{"formula": "ZrSi5N8", "sg": "I-4", "xc": "DFT (LDA)", "remark": "doubtful", "hole effective mass (harmonic mean over directions) [m0]": 1.570}
{"formula": "Sc2Cd3SnO8", "sg": "Cm", "xc": "DFT-PBEsol", "hole effective mass (harmonic mean over directions) [m0]": 3.686}